DFT results

DFT-PBEsol run on Si3C2Ge (Cmc2_1), at 4 gigapascals finished: lattice constant a = 3.010 Å, lattice constant b = 20.12 Å, lattice constant c = 5.037 Å, density = 3.939 g/cm³, mean distance to the nearest neighbour = 1.962 Å, shortest distance from C to its first shell of neighbours = 1.857 Å
DFT (LDA) run on HfZr3CN3 (P3m1), under +0.75% shear between [1-100] and [0001] finished: density of states within about 0.2 eV of the Fermi level = 0.270 states/eV per atom